Calculated properties

[HSE06 hybrid DFT] ordered Sr2Cu3Al0.5Ga0.5 [Fmm2]: heat of formation = -0.11 eV per atom
[MACE-MPA-0 (machine-learned potential)] CoPt7 [I4/mmm] (remark: not the ground state): cell volume per atom = 15.2 Å³/atom
[r²SCAN+D3(BJ)] Sn3TaS2Se6 [P3m1]: a-axis length = 3.708 angstrom, c = 24.65 angstrom, density ρ = 6.084 g/cm3, nearest-neighbor distance averaged over all atoms = 2.636 angstrom, shortest Sn nearest-neighbour distance = 2.588 angstrom, maximum first-shell bond length around tin = 2.682 angstrom
[revPBE0] GeGaSbSe [P3m1]: computed band gap = 1.24 eV
[r2SCAN meta-GGA] Co3Ru2Si10 [R-3m], under 10 GPa pressure: a-axis length = 3.691 angstrom, c = 48.84 angstrom, density ρ = 5.704 g/cm3, nearest-neighbor distance averaged over all atoms = 2.257 angstrom, shortest Co nearest-neighbour distance = 2.205 angstrom, maximum first-shell bond length around cobalt = 2.287 angstrom
[HSE06 hybrid DFT] ordered Ga1.5Al1.5N2As [P3m1] (remark: doubtful: it includes the strain energy of another functional's geometry): heat of formation = -0.55 eV per atom
[DFT (PBEsol)] InRu4Zr5 [P4/mmm]: heat of formation = -0.56 eV per atom
[HSE06 hybrid DFT] ordered RbAlSe1.5S0.5 [Pm]: absorption edge at α = 10 μm⁻¹ = 4.853 eV, reflectance (589 nm) = 11.38 %, refractive index at 589 nm = 2.018, extinction coefficient at 589 nm = 0.000, refractive index at 193 nm = 2.610, extinction coefficient at 193 nm = 1.269
[r2SCAN meta-GGA] ilmenite-type ZnTiO3 [R-3]: harmonic mean of the directional hole effective masses = 1.438 m₀
[DFT (PBEsol)] FeCoSi [Pnma]: maximum first-shell bond length around cobalt = 2.700 angstrom
[r2SCAN meta-GGA] BeHg3S2Se2 [Cmm2]: heat of formation = -0.39 eV per atom
[PBEsol+SOC] ZnLu2Si [P4/mmm] (remark: doubtful): density of states within about 0.2 eV of the Fermi energy = 0.461 states/eV per atom
[r2SCAN meta-GGA] Mn4Pt3 [R3] (remark: not the ground state): cell volume per atom = 15.2 Å³/atom
[PBEsol+DMFT] RuLaSr2O6 [P4/mmm], at the lattice parameters of Sr2ScRuO6: largest local d moment surviving at long times in the paramagnet = 1.271 Bohr magnetons, largest instantaneous d-shell magnetic moment = 1.778 Bohr magnetons, quasiparticle mass enhancement = 3.306
[r²SCAN+D3(BJ)] InGaS3 [R3m]: density ρ = 4.548 g/cm3, nearest-neighbor distance averaged over all atoms = 2.479 angstrom, a-axis length = 3.658 angstrom, c = 26.54 angstrom, average distance from the S site to the atoms in its nearest-neighbour shell = 2.581 angstrom
[DFT (PBEsol)] Sn2In3PdAg2Cu4 [Pm], uniaxially strained by +2% along [001]: cell volume per atom = 19.1 Å³/atom